Compound; Space group; System; Method; Result
Sb6SeTe8; -; neutral vacancy on the Te sublattice (site 2 of 4) in a sheet, 30-site supercell; PBEsol; "calculated largest spacing between adjacent energy levels near the Fermi level 0.353 eV; calculated HOMO-LUMO gap 0.353 eV"
Pt2Co; #63; -; optPBE-vdW; net spin moment 0.81 μ_B/atom
Al2In3PSb4; #160; Sn on the Sb site (site 2 of 4), substituted fraction x = 1/16; HSE06; calculated HOMO-LUMO gap 0.000 eV
Cd4SSe2Te; Amm2; neutral Te interstitial, 32-atom cell; HSE06; "calculated largest spacing between adjacent energy levels near the Fermi level 0.531 eV; calculated HOMO-LUMO gap 0.531 eV"